Computed values

harmonic transition-state theory on RPBE//rev-vdW-DF2 gives SiHBr(a) → SiH(a) + Br(a) on the Mo(111) facet (remark: no saddle, as the path falls straight to the products; a reactant or product has no intact minimum; further bonds break past the saddle) a log10 of the backward rate constant in s⁻¹ (300 °C, per site at unit coverages) of -6.8.
transition-state theory with Eckart tunneling on ωB97M-V//ωB97X-D3(BJ) gives the exchange reaction Nb(CH₃)₃Cl₂(g) + Si₂H₆(g) → NbH(CH₃)₃Cl(g) + SiH₃SiH₂Cl(g) (remark: not checked against measurements) a log10 of the rate constant in cm³ molecule⁻¹ s⁻¹ (100 °C, high-pressure limit) of -29.1, a log10 of the rate constant in cm³ molecule⁻¹ s⁻¹ (200 °C, high-pressure limit) of -26.0, a log10 of the rate constant in cm³ molecule⁻¹ s⁻¹ (300 °C, high-pressure limit) of -23.9 and a log10 of the rate constant in cm³ molecule⁻¹ s⁻¹ (400 °C, high-pressure limit) of -22.5.
self-consistent HSE06 on r²SCAN+rVV10 geometries predicts that a metal-ferroelectric-metal stack of (001)-oriented Pca2_1 HfO₂ and Co-terminated CoSi₂(001) at zero bias (8 cation layers thick, fluorite-type CoSi₂ strained to match the film, abrupt interfaces, single domain, polarization relative to cubic fluorite) (remark: not checked against measurements; the electrode is strained by up to 5.6%; a hybrid is unreliable in the metal) has an out-of-plane electric field in the film (negative if it opposes the polarization) of 8.1 MV/cm.
r²SCAN+rVV10 gives wurtzite Al₀.₆₇Sc₀.₃₃N alloyed with La at 16.7% of the cation sites ((0001) film, in-plane biaxial strain -2%, a single quasi-random Al₂₄Sc₁₆La₈N₄₈ configuration, best (lowest) unconstrained path found for reversing P in 48 f.u.) (remark: not checked against measurements) a switching barrier of 37.6 meV per formula unit.
harmonic transition-state theory on RPBE//rev-vdW-DF2 gives the surface reaction CH₃CH₂C(O)CHCHC(ads) + O(ads) → CH₃CHC(O)CHCHC(ads) + OH(ads) on Rh(211) a log10 of the forward rate constant in s⁻¹ (200 °C, per site at unit coverages) of 4.6, a log10 of the forward rate constant in s⁻¹ (300 °C, per site at unit coverages) of 6.2, a log10 of the forward rate constant in s⁻¹ (400 °C, per site at unit coverages) of 7.3 and a log10 of the backward rate constant in s⁻¹ (300 °C, per site at unit coverages) of 3.7.
r²SCAN+rVV10 gives a full inhibitor layer of acetic acid (bound by AcOH → C2H3O2* + ½ H2) on clean Ru(0001) surface (in-plane cell area 1.57 nm², areal density of 7.6 molecules/nm²) a mean length of the O-Ru bonds to the surface of 2.08 Å, a mean Bader charge of a molecule's largest adsorbed fragment of -0.57 e and a change in the cell's dipole moment from the uninhibited surface (positive if its positive end points outward) of 1.76 e Å.
r²SCAN ΔSCF on r²SCAN+rVV10 geometries predicts that an O atom (in C2H5O; bonded to C, and to Si of the surface) of reacted Si(OEt)4 (split into C6H15O3Si (on O) and C2H5O (on Si)) on dehydrated amorphous SiO₂ with strained, exposed Si sites and 1.4 free OH/nm² (coverage 0.69 × 10¹⁴ cm⁻²) (remark: its lab check passed, but had no case like this; one small patch, and a learned potential made the glass; the surface is metastable, as it has a lower form; other products may be lower) has a core-level O 1s binding energy (from the vacuum level of the adsorbate-free surface, calibrated to one measured line) of 537.82 eV, a core-level O 1s binding-energy shift (relative to the substrate's own line) of -0.35 eV, an initial-state part of the O 1s shift (relative to the substrate's own line) of -0.19 eV and a final-state (screening) part of the O 1s shift (relative to the substrate's own line) of -0.16 eV.
optB88-vdW//rev-vdW-DF2 gives SiHF adsorbed on Si-terminated C54-TiSi2(111) (remark: the same calculation in rev-vdW-DF2 missed its lab check) a formation energy (against HF(g), SiH4(g) and H2(g)) of -1.55 eV.
rev-vdW-DF2//r²SCAN+rVV10 predicts that bis(ethylcyclopentadienyl)ruthenium adsorbed on a full inhibitor layer of trimethoxy(propyl)silane (bound by Si(nPr)(OMe)3 + H* → SiC5H13O2* + CH4O; 2.3 per nm²), less one molecule per cell, on hydroxylated m-ZrO₂(-111) with 4.5 bridging OH/nm² (A = 1.33 nm² per cell) (remark: not checked against measurements) has a molecular adsorption energy (negative if bound) of -1.02 eV.
r²SCAN+rVV10 gives polar orthorhombic (Pca21) Hf0.5Zr0.5O2 with Ba on 3.12% of the cation sites and compensating vacancies on 1.56% of the O sites ((111) film at -2% biaxial strain, one quasi-random Zr16Hf15BaO63 cell) a density of 8.305 g/cm³ and an effective polar phonon frequency of 315 cm-1.
ωB97M-V//PBE0-D3(BJ) gives the gas-phase reaction BCl2(OMe) → BCl(OMe) + Cl (remark: not checked against measurements) a bond dissociation enthalpy at 298 K of 511.1 kJ/mol, a Gibbs energy of reaction at 298 K and 1 bar of 470 kJ/mol, a Gibbs energy of reaction at 500 K and 1 bar of 441 kJ/mol and a Gibbs energy of reaction at 700 K and 1 bar of 412 kJ/mol.
RPBE//r²SCAN+rVV10 gives the reaction H* + H* → H2(g) (recombinative desorption) at neighbouring atoms of two dimers in one row (Ge-H and Ge-H) on H-covered Si(001)-2×1, with its top three layers of Ge (A = 2.36 nm² per surface cell) (remark: not checked against measurements) a reaction energy (to the separated products) of 1.09 eV, a reaction energy (to the adsorbed products, before desorption) of 1.38 eV and a desorption energy of the gaseous product of -0.29 eV.
ωB97M-V//ωB97X-D3(BJ) predicts that the gas-phase dissociative electron attachment e⁻ + IrOBr4 → IrOBr3 + Br⁻ (remark: not checked against measurements) has a thermochemical threshold energy at 0 K of -2.48 eV.
r²SCAN+rVV10//rev-vdW-DF2 gives the reaction CO* → C* + O* on Ni-terminated δ-Ni2Si(100) (axes b < a < c) (remark: the same calculation in rev-vdW-DF2 missed its lab check; the surface itself rearranges; a much lower path may exist) an activation barrier from the adsorbed reactant of 2.31 eV and an energy of the transition state relative to the gas-phase reactant of 0.30 eV.
PBEsol predicts that As_Si at the (103)[010] symmetric tilt grain boundary in C11b WSi₂ (Γ = 1/1.00 atoms/nm²) (remark: not checked against measurements) has a Rice-Wang change in the work of separation per solute atom (negative if embrittling) (solute at its most stable site on either fracture surface) of -0.93 eV.
DD-PBE0 on HSE06 geometries predicts that Ge on the In site next to a F interstitial in bixbyite In₂O₃ (charge +1, spin 1/2, on the In site with 6 O at a mean 2.18 Å, about C1 symmetry, nucleus: In with 6 O at 2.12 to 2.28 Å, 3.55 Å from the atom with the most spin) (remark: a lower, rearranged state exists; the isotropic part lacks core polarization) has an isotropic ¹¹⁵In hyperfine coupling a of -14.3 MHz and an axial ¹¹⁵In hyperfine coupling b (A∥ = a + 2b) of -0.58 MHz.
r²SCAN-D4//ωB97X-D3(BJ) gives the gas-phase dissociation ZnCpMe → ZnCp + CH3 (remark: not checked against measurements) a bond dissociation energy at 0 K of 2.85 eV.
B3LYP-D4/C-PCM gives the second transition state in the aqueous cleavage of the Si-Si bond of SiH(SiH3)2-SiH3 (a cluster model of silicon) by F⁻ with NH4⁺ (3 further explicit waters, etchant at 1 mol/L, its parts already together, associative path; at this point: Si-O forms and Si-Si breaks) a Si-Si distance (bond to the leaving group) of 4.101 Å, a magnitude of the imaginary frequency of 70 cm-1, a Si-O distance (forming bond) of 3.173 Å and an angle between the forming bond and the bond to the leaving group of 52 degrees.
a collision-limit estimate on ωB97M-V//PBE0-D3(BJ) gives the gas-phase reaction Ga(iBu)Cl2 → GaCl2 + iBu (remark: not checked against measurements) a log10 of an upper bound on the high-pressure rate constant in s⁻¹ (200 °C) of -13.6, a log10 of an upper bound on the high-pressure rate constant in s⁻¹ (300 °C) of -7.7 and a log10 of an upper bound on the high-pressure rate constant in s⁻¹ (400 °C) of -3.6.
r2SCAN gives the CTB on (111) in Ir in Fm-3m, No. 225 (remark: not checked against measurements) a fault energy of 203 mJ/m² and a fault energy before relaxation of 208 mJ/m².
r2SCAN gives an In atom (bonded to 6 O; 3.10 Å from the defect) at interstitial H (charge +1; as a hydroxyl; nearest metals Zn at 2.5 Å, Zn at 2.5 Å, In at 2.6 Å, In at 2.8 Å and In at 3.1 Å) in amorphous InGaZnO4 (remark: such values missed their lab check, which had only other elements; a learned potential made the glass; includes a lasting rearrangement of the glass) a quadrupole coupling C_Q of ¹¹⁵In of -91 MHz and a field-gradient asymmetry η of 0.46.
rev-vdW-DF2//r²SCAN+rVV10 gives the reaction Ru(tmm)(CO)3 → Ru(tmm)(CO)2* + CO* (Ru(tmm)(CO)3 = tricarbonyl(trimethylenemethane)ruthenium) at a full inhibitor layer of ethanethiol (bound by EtSH → C2H5S* + ½ H2; 6.1 per nm²), less one molecule per cell, on clean Cu(111) surface (A = 1.48 nm² per cell) (remark: not checked against measurements; a surface atom is drawn up, over an unknown barrier; from a constrained structure, not a true saddle) a transition-state energy (relative to the separated reactants) of 1.10 eV, an activation barrier (from the adsorbed state) of 1.54 eV and a shift of the transition-state energy by the inhibitor (inhibited less uninhibited surface, each at its best site) of 1.17 eV.
optB88-vdW//rev-vdW-DF2 predicts that the reaction between surface-bound Ta(CH₃)₃(NH₂)Cl₂ and one hydrogen adatom to give Ta(CH₃)₂(NH₂)Cl₂ and CH₄, both adsorbed, on the N-terminated (10-11) face of epsilon-phase TaN (remark: this method puts whole depositions too far uphill; a bond is so stretched that an adsorbate may be little more than its pieces; a pose with a barely broken bond is lower) has a reaction energy (each species adsorbed separately) of -1.69 eV.
PBEsol (partly with r²SCAN force constants) + T-matrix and Boltzmann transport gives Ni on Si's site in 4H-SiC in P63mc (4H polytype, hexagonal (h) Si site, charge -1, 3 unpaired electrons, no free-carrier scattering, 1e20 defects/cm³, averaged over directions) (remark: the same calculation in r2SCAN missed its lab check on dopants that give free carriers; the defect's scattering is probably a little low; leaves out scattering by the defect's spin or reorientation; from a small supercell, whose images affect the defect strongly) a lattice thermal conductivity at 300 K (with only the defect's force-constant change) of 303 W/(m K).
PBE0-D3(BJ)/SMD//B3LYP-D4 with no outer waters and a literature proton hydration energy gives the aqueous equilibrium [NbOCl(OH)2(H2O)2] ⇌ [NbOCl(OH)3(H2O)]⁻ + H⁺ (remark: the same calculation in ωB97M-V/SMD missed its lab check; the method's mean absolute error on like measurements is 4.1 log units) a pKa at 25 °C of 5.4.
r2SCAN predicts that an O atom (bonded to 1 In and 3 Zn; 3.02 Å from the defect) at an O vacancy (charge 0; the missing O was bonded to 1 In, 1 Ga and 2 Zn; nearest metals Ga at 1.7 Å, In at 1.9 Å, Zn at 2.4 Å, Zn at 2.9 Å and Zn at 2.9 Å) in amorphous In-Ga-Zn-O (In:Ga:Zn = 3:1:2) (remark: not checked against measurements; a learned potential made the glass; includes a lasting rearrangement of the glass; with the core hole its sign may differ) has an initial-state O 1s binding-energy shift (relative to its element's mean in the defect-free film) of 0.46 eV and an initial-state O 1s binding-energy shift (relative to the same atom without the defect) of 0.29 eV.
r²SCAN+rVV10 predicts that tetragonal (P42/nmc) HfO2 with Gd on 6.25% of the cation sites, Si on 3.12% of the cation sites and compensating vacancies on 1.56% of the O sites (stress-free, one quasi-random Hf29Gd2SiO63 cell) (remark: the tetragonal cell is distorted, and is tetragonal only on average; the cell is held, and may deform if free; the atoms moved further after the cell was relaxed, which leaves some stress) has an effective polar phonon frequency of 229 cm-1.
LAK on r²SCAN geometries predicts that cubic SiC (3C, F-43m) doped with 7.6×10²⁰ cm⁻³ Al (1.56% of the C sites) (periodically repeated neutral dopants, lattice constants fixed at the undoped r2SCAN values, no SOC) (remark: not checked against measurements) has a calculated band gap of the undoped host of 2.134 eV.
r²SCAN+rVV10 predicts that the reaction N-H* + SiMe2(NMe2)2 → N-SiMe(NMe2)2* + CH4 (first ligand exchange) on β-Si3N4(0001) with 6.0 NH2 and 6.0 NH per nm² (1.50 nm² cell) (remark: not checked against measurements) has an adsorption energy before reaction (negative if bound) of -0.60 eV, a reaction energy (from the separated reactants to the separated products) of -1.12 eV, a reaction energy (from the separated reactants to the adsorbed products, before desorption) of -1.33 eV and a desorption energy of the gaseous product of 0.21 eV.
r2SCAN predicts that the O-site F dopant in amorphous InGaZnO (In/Ga/Zn = 2/1/2) (defect charge +1, fluoride anion with one Zn–F bond of 2.12 Å and two In–F bonds of 2.13 and 2.20 Å) (remark: a learned potential made the glass) has a highest harmonic wavenumber of the defect's atoms, with the host held of 424 cm-1 and a Bader charge of that F of -0.79 e.
scalar-relativistic ωB97M-V gives an isolated pair of neutral Sc and In atoms (lowest electronic state found, classical scattering by the repulsive part of the potential, by centre-of-mass energy) (remark: not checked against measurements) a momentum-transfer cross section (at 100 eV) of 4.53 Å², a momentum-transfer cross section (at 300 eV) of 2.67 Å², a momentum-transfer cross section (at 1000 eV) of 1.41 Å² and a momentum-transfer cross section (at 3000 eV) of 0.714 Å².
HSE06 on r²SCAN+rVV10 geometries predicts that a free-standing (101) film of 6 cation layers cut from polar orthorhombic (Pca21) Hf0.5Zr0.5O2 (polar axis c, Hf and Zr in alternate planes, bare) (remark: not checked against measurements; includes the effect of the field from its faces' net charge) has an excess energy per surface area (mean of both faces, relative to the crystal) of 1.702 J/m² and an energy relative to the bulk monoclinic (P21/c) phase of 718.2 meV per cation.